| crystal | space group | functional | calculated band gap [eV] |
|---|---|---|---|
| ordered SrSe0.25Te0.75 | Cmmm | HISS+SOC | 2.50 |